DFT results

Task: estimate the r2SCAN+rVV10 result for Cs2OsCl4F2 (I4/mmm).
Answer: shear modulus 8 GPa and Young's modulus E 21 GPa

Task: estimate the DFT (r2SCAN) result for gadolinium cobalt nickel boride (GdCo2Ni2B4) (Pmmn).
Answer: shear modulus 91.6 GPa and Young's modulus E 242 GPa